We ran PET-OMat-S (machine-learned potential) on intermetallic W7Ta in P-4m2, tetragonal and found that its Hill shear modulus is 117.1 GPa, its E_VRH is 307.5 GPa, its C11 is 526.5 GPa, its C12 is 148.2 GPa, its C13 is 150.6 GPa and its C33 is 508.5 GPa. We ran DFT (PBEsol) on the lanthanum yttrium aluminum oxide LaYAl2O6 in I-42m, tetragonal (P = 4.5 GPa) and found that its cell volume per atom is 10 Å³/atom.